- tetragonal MgAs₄(100) on a tetragonal Sr₃Ti₂O₇(001) substrate, coincidence cell 2: r2SCAN+rVV10 work of separation 0.512 J/m², shortest distance across 1.90 Å, interface dipole 1.39 eV
- Pnnm OsSb2(010) on P63/mmc MoTe2(0001), fit 2: r2SCAN+rVV10 work of separation 0.403 J/m², shortest distance across 3.48 Å, interface dipole 0.148 eV
- P-3m1 Sb2Te(0001) on Pm-3n Mo3Si(111): r2SCAN+rVV10 work of separation 2.76 J/m², shortest distance across 2.71 Å, contact potential 0.750 eV
- body-centered tetragonal In(001) on a fcc Rh(111) substrate: r2SCAN+rVV10 work of separation 3.08 J/m², shortest distance across 2.62 Å, contact potential -1.21 eV
- trigonal ZrSe₂(0001) on a chalcopyrite-type CuPN₂(110) substrate: r2SCAN+rVV10 work of separation 0.510 J/m², shortest distance across 2.45 Å, interface dipole 0.0552 eV
- fcc Cu(110) on a tetragonal CdSnAs₂(110) substrate: r2SCAN+rVV10 (remark: this method failed a lab check: work of separation) work of separation 2.05 J/m²
- P63/mmc WS2(0001) on Pnma GeS(100): r2SCAN+rVV10 work of separation 0.387 J/m², shortest distance across 3.31 Å, interface dipole 0.0355 eV
- MgO(110) (rock salt structure) covered by Pt(001): r2SCAN+rVV10 (remark: this method failed a lab check: a work of adhesion's change between two substrates) work of separation 2.05 J/m², work of adhesion (at most twice the metal's surface energy) 2.05 J/m², contact angle 100 degrees [measured: Pt on MgO: work of adhesion 1.51 J/m² ((100) face, solid metal particles, ultrahigh vacuum, GISAXS particle shape)]